First-principles data

Q: What does r2SCAN+SOC give for Rb<sub>4</sub>ZnSb<sub>2</sub> (space group R-3m, No. 166)?
A: The ΔE<sub>f</sub> is -0.56 eV/atom.

Q: What does rev-vdW-DF2 give for NbTa2Mo (space group Fm-3m) (remark: without LO-TO splitting)?
A: The highest phonon wavenumber at q = 0 (without LO–TO splitting) is 217 cm-1.

Q: What does r2SCAN give for NbNi2Si2 (space group I4/mmm)?
A: The average volume per atom is 12.8 A^3/atom.

Q: What does DD-RSH-CAM+SOC give for LiScPb<sub>2</sub>O<sub>6</sub> (space group R3, No. 146) (-0.8% strain applied along the [11-20] axis)?
A: The theoretical bandgap energy is 2.87 eV.

Task: estimate the PBEsol result for CuPb<sub>2</sub>P<sub>3</sub> (space group Imm2, No. 44).
Answer: average volume per atom 24.1 A^3/atom

Task: estimate the r2SCAN result for BaCu<sub>4</sub>As<sub>2</sub> (space group Cmmm, No. 65) (at 15 GPa).
Answer: electronic density of states near the Fermi level (within about 0.2 eV) 0.336 states/eV per atom

Task: estimate the LDA result for KTlI<sub>2</sub> (space group R3m, No. 160).
Answer: m<sub>h</sub>* (harmonic average over directions) 1.045 m_e

Task: estimate the HSE06 result for NaCd<sub>2</sub>ScSe<sub>3</sub>S (space group Cm, No. 8).
Answer: theoretical lowest direct bandgap 3.029 eV

Q: What does r2SCAN give for YScIn<sub>2</sub>N<sub>4</sub> (space group R3m, No. 160) (uniaxial [0001] strain of -3%, laterally clamped)?
A: The theoretical lowest direct bandgap is 1.952 eV.

Task: estimate the LC-ωPBE result for In<sub>2</sub>Al<sub>2</sub>AsP<sub>3</sub> (space group P3m1, No. 156).
Answer: theoretical bandgap energy 6.05 eV

Task: estimate the r2SCAN+D3(BJ) result for TaNb3Se2 (space group P4mm) (-1.5% biaxial strain in the (001) plane).
Answer: average volume per atom 18.4 A^3/atom

Task: estimate the r2SCAN result for HgZnSeS (space group Cc, No. 9) (-1.2% strain applied along the [010] axis) (remark: without LO-TO splitting).
Answer: highest phonon wavenumber at q = 0 (without LO–TO splitting) 306 cm-1

Q: What does HSE06 give for Al<sub>3</sub>B<sub>2</sub>P<sub>3</sub>As<sub>2</sub> (space group R3m, No. 160)?
A: The average volume per atom is 17.7 A^3/atom.

Experiment gives OsP4 (h, triclinic, P-1) a band gap of 0.6 eV (powder, 450 to 500 K, thermal gap, twice the resistivity activation energy, resistivity vs temperature).
Q: What does LDA+U give for OsP4 (space group C2221)?
A: The theoretical lowest direct bandgap is 1.015 eV.

Task: estimate the r2SCAN result for LuScTa<sub>2</sub>O<sub>8</sub> (space group C2, No. 5) (keeping the YLuTa<sub>2</sub>O<sub>8</sub> lattice).
Answer: static dielectric constant ε<sub>0</sub> 31.4

Task: estimate the HISS result for Mg<sub>2</sub>InNbO<sub>6</sub> (space group R3, No. 146).
Answer: effective mass of electrons 1.20 m_e

Task: estimate the HSE06 result for Co2ZnSi2 (space group P4/mbm) (remark: doubtful: it includes the strain energy of another functional's geometry).
Answer: ΔE<sub>f</sub> -0.08 eV/atom

Q: What does PBEsol give for In2SbBi (space group P-4m2) (remark: without LO-TO splitting)?
A: The highest phonon wavenumber at q = 0 (without LO–TO splitting) is 165 cm-1.

Q: What does SCAN+rVV10 give for Ga<sub>4</sub>GeO<sub>4</sub> (space group I-4, No. 82)?
A: The effective mass of electrons is 0.15 m_e.

Q: What does PET-OMat-S (machine-learned potential) give for V<sub>2</sub>Al (space group Cmcm, No. 63)?
A: The bulk modulus B is 149 GPa.

Q: What does PET-OMat-S (machine-learned potential) give for Zr<sub>6</sub>CN<sub>5</sub> (space group R32, No. 155) (remark: without LO-TO splitting)?
A: The highest phonon wavenumber at q = 0 (without LO–TO splitting) is 544 cm-1.

Q: What does HSE06 give for ordered Ga<sub>0.5</sub>Al<sub>0.5</sub>Sb (space group P3m1, No. 156) (-1% strain applied along the [0001] axis)?
A: The lattice constant a is 4.348 Å, the unit cell dimension c is 7.075 Å, the mass per unit volume is 4.877 g cm⁻³, the average nearest-neighbor distance is 2.656 Å, the shortest Al nearest-neighbour distance is 2.659 Å and the longest center-to-vertex distance in the Al coordination polyhedron is 2.667 Å.

Q: What does HSE06 give for SrCaO2 (space group P4/mmm) (on the lattice of CaCdO2)?
A: The theoretical lowest direct bandgap is 4.600 eV.

Task: estimate the r2SCAN result for AuAgF<sub>6</sub> (space group R-3, No. 148).
Answer: average volume per atom 16.9 A^3/atom